## reaction TiCpCl3* → TiCl3* + (Cp)* on Al-terminated Al3Ti(110) precovered with 5.0 C2H5 per nm², surface cell area 1.4 nm²
rev-vdW-DF2 results
remark: the program warned about an electronic state; the layer rearranges into a higher form than its reference, and a lower one may exist; a lower path, on which other bonds change too, may exist
r(Ti···C) of the scissile bond in the transition structure: 3.37 angstrom
magnitude of the imaginary frequency at the transition state in the rigid-slab approximation: 81 cm^-1
zero-point vibrational energy correction to the forward reaction barrier: -0.13 eV